First-principles data

| Compound | Space group | System | Method | Result |
|---|---|---|---|---|
| MoAl₅ | R3̄c | In-on-Mo substitution, 1 in 8 | DFT-PBEsol | density of states within about 0.4 eV of the Fermi level 0.356 states/eV per atom |
| Sc6Zn5Sn | Cmmm | (010) surface, 21.3 Å film | DFT-r2SCAN | mean distance to the nearest neighbour 2.863 Å; distance between the film's outermost nuclei 19.26 Å; shortest distance between two atoms 2.833 Å |
| Ca₂ZrPd₉ | P4/mmm | neutral Ca vacancy, 24-atom cell | DFT-r2SCAN | mean outward shift of the defect site's first shell of neighbours -0.080 Å; largest shift of a host atom 0.145 Å |
| CaRuAsF | P4/nmm | (100) surface, 6.0 Å film | vdW-DF | density of states within about 0.2 eV of the Fermi level 0.540 states/eV per atom |